r²SCAN predicts that monoclinic Co3Ni2Ir2 (C2/m) has an absolute value of the nuclear quadrupole coupling constant of iridium of 85.2 MHz and a highest pure quadrupole resonance frequency of iridium of 42.6 MHz. r2SCAN+rVV10 predicts that hexagonal La6CuAs2 (P-62m) has an absolute value of the nuclear quadrupole coupling constant of arsenic of 11.9 MHz and a highest pure quadrupole resonance frequency of arsenic of 5.97 MHz. r2SCAN+rVV10 gives monoclinic BaAuN (C2/m) an absolute value of the nuclear quadrupole coupling constant of gold of 246 MHz and a highest pure quadrupole resonance frequency of gold of 124 MHz. r²SCAN predicts that rhombohedral La2Pd15Au2 (R-3m) has an absolute value of the nuclear quadrupole coupling constant of gold of 137 MHz and a highest pure quadrupole resonance frequency of gold of 68.5 MHz. r²SCAN predicts that tetragonal YZrRuIr (P4mm) has an absolute value of the nuclear quadrupole coupling constant of iridium of 186 MHz and a highest pure quadrupole resonance frequency of iridium of 93.0 MHz. r²SCAN gives orthorhombic LaAuGa2 (Cmcm) an absolute value of the nuclear quadrupole coupling constant of gold of 31.9 MHz and a highest pure quadrupole resonance frequency of gold of 17.2 MHz. r²SCAN predicts that orthorhombic Hf2Ni5Ir (Pbam) has an absolute value of the nuclear quadrupole coupling constant of iridium of 299 MHz and a highest pure quadrupole resonance frequency of iridium of 151 MHz. r²SCAN gives rhombohedral SrIr2PdGa4 (R-3m) an absolute value of the nuclear quadrupole coupling constant of iridium of 34.7 MHz and a highest pure quadrupole resonance frequency of iridium of 17.4 MHz. r2SCAN+rVV10 predicts that monoclinic PdIrTe4 (P2/m) has an absolute value of the nuclear quadrupole coupling constant of iridium of 188 MHz and a highest pure quadrupole resonance frequency of iridium of 94.7 MHz. r²SCAN gives tetragonal HfTi2Pd2 (I4/mmm) an absolute value of the nuclear quadrupole coupling constant of titanium of 12.7 MHz, a highest pure quadrupole resonance frequency of titanium of 2.71 MHz, a V_zz at the Pd nucleus of -7.03 ×10²¹ V/m², a Pd quadrupolar asymmetry parameter η_Q of 0.00, an absolute value of the nuclear quadrupole coupling constant of palladium of 112 MHz and a highest pure quadrupole resonance frequency of palladium of 33.7 MHz. r²SCAN predicts that monoclinic SrCa8Ir2 (C2/m) has an absolute value of the nuclear quadrupole coupling constant of iridium of 94.0 MHz and a highest pure quadrupole resonance frequency of iridium of 48.0 MHz. r²SCAN predicts that rhombohedral Hf4Co2IrCu (R-3m) has an absolute value of the nuclear quadrupole coupling constant of iridium of 30.4 MHz and a highest pure quadrupole resonance frequency of iridium of 15.2 MHz. r²SCAN predicts that rhombohedral SrIrGaSn (R3m) has an absolute value of the nuclear quadrupole coupling constant of iridium of 362 MHz and a highest pure quadrupole resonance frequency of iridium of 181 MHz. r²SCAN gives orthorhombic TaIrZn2 (Pmmn) an absolute value of the nuclear quadrupole coupling constant of iridium of 412 MHz and a highest pure quadrupole resonance frequency of iridium of 209 MHz. r²SCAN predicts that tetragonal La2IrPd3As4 (P-4m2) has an absolute value of the nuclear quadrupole coupling constant of iridium of 269 MHz and a highest pure quadrupole resonance frequency of iridium of 135 MHz. r²SCAN gives orthorhombic CaAuGa4 (Cmcm) an absolute value of the nuclear quadrupole coupling constant of gold of 61.1 MHz and a highest pure quadrupole resonance frequency of gold of 30.6 MHz. r²SCAN predicts that Nb2AuAl (I4/mmm) has an absolute value of the nuclear quadrupole coupling constant of gold of 306 MHz and a highest pure quadrupole resonance frequency of gold of 153 MHz. r2SCAN+rVV10 predicts that orthorhombic BaSr3Ir (Cmcm) has an absolute value of the nuclear quadrupole coupling constant of iridium of 205 MHz and a highest pure quadrupole resonance frequency of iridium of 117 MHz. r²SCAN gives ZrAuB (Cmcm) an absolute value of the nuclear quadrupole coupling constant of gold of 119 MHz, a highest pure quadrupole resonance frequency of gold of 60.3 MHz and a B quadrupolar asymmetry parameter η_Q of 0.15. r²SCAN predicts that orthorhombic LaIrCu4 (Cmmm) has an absolute value of the nuclear quadrupole coupling constant of iridium of 573 MHz and a highest pure quadrupole resonance frequency of iridium of 319 MHz. r²SCAN gives tetragonal BaAu4As3 (P4/mmm) an absolute value of the nuclear quadrupole coupling constant of gold of 80.3 MHz and a highest pure quadrupole resonance frequency of gold of 42.3 MHz. r2SCAN+rVV10 predicts that rhombohedral Rb2HgZrCl6 (R-3) has an absolute value of the nuclear quadrupole coupling constant of mercury of 78.7 MHz and a highest pure quadrupole resonance frequency of mercury of 39.4 MHz. r²SCAN gives trigonal KIrAsO6 (P312) an absolute value of the nuclear quadrupole coupling constant of iridium of 134 MHz and a highest pure quadrupole resonance frequency of iridium of 67.3 MHz. r²SCAN gives BaIr4Sn6 (I-42m) an absolute value of the nuclear quadrupole coupling constant of iridium of 178 MHz and a highest pure quadrupole resonance frequency of iridium of 91.0 MHz.